Computed values

W₃Ni (#221) was studied in PBEsol (remark: doubtful), where its average electron speed at the Fermi level equals 4.842 10⁵ m/s.
Within PBE, B2 ZrRu (#221) (remark: doubtful) is found to have an average electron speed at the Fermi level of 5.991 10⁵ m/s.